First-principles data

Crystal; Space group; Case; observed; Method; Remark; Result
AlAu2; P-62m; -; -; HISS; doubtful: differences from other cells or methods may come from unequal k-meshes, smearings or other settings; DOS near E_F (about ±0.2 eV) 0.233 states/eV per atom
MgPdCuGa; F-43m; -; -; DFT (PBEsol); -; "DOS near E_F (about ±0.2 eV) 0.298 states/eV per atom; mean Fermi speed 10.95 10⁵ m/s; Hill-averaged shear modulus G_H 34.36 GPa; E_Hill 94.09 GPa; elastic tensor component C11 135.9 GPa; elastic tensor component C12 112.0 GPa"
Cu3Au-type Au3Li; -; lattice fixed to that of Au3Cu; -; HSE06 hybrid DFT; -; "DOS near E_F (about ±0.2 eV) 0.293 states/eV per atom; mean Fermi speed 8.636 10⁵ m/s"
Mo2NiRh; Pmm2; lattice fixed to that of Mo2IrRh; -; mBEEF; -; "DOS near E_F (about ±0.2 eV) 0.788 states/eV per atom; mean Fermi speed 3.885 10⁵ m/s"
TaSi2 (tantalum disilicide); Cmcm; -; TaSi2 (P6222): plasma energy = 3.45 eV (optical); DFT (PBEsol); -; "DOS near E_F (about ±0.2 eV) 0.424 states/eV per atom; Drude ħω_p (rms average over x, y and z) 4.675 eV; directionally averaged resistivity–mean free path product 12.77 10⁻¹⁶ Ω m²"
Al6CoLa; P4/mmm; -; -; DFT (PBEsol); -; "DOS near E_F (about ±0.2 eV) 0.419 states/eV per atom; Hill-averaged shear modulus G_H 56.97 GPa; E_Hill 141.6 GPa; elastic tensor component C11 163.9 GPa; elastic tensor component C12 51.45 GPa; elastic tensor component C13 57.09 GPa"
AsTe3; Pmmm; on the lattice of SbTe3; -; DFT-LDA; doubtful; "DOS near E_F (about ±0.2 eV) 0.555 states/eV per atom; mean Fermi speed 12.22 10⁵ m/s"
LuNbGe4; Amm2; on the lattice of LuHfGe4; -; DFT (PBEsol); doubtful: it relaxed to a cell whose proportions differ from the given one's by over 8%; DOS near E_F (about ±0.2 eV) 0.295 states/eV per atom